Simulation summary

formula; space group; theory; result
Ba₈SrAu₆; R3̄; r²SCAN+rVV10; atomic volume 42 Å^3/atom
ZnPt(NH₃)₄(C₂O₄)₂·4H₂O; Immm; HSE; computed energy gap 4.7 eV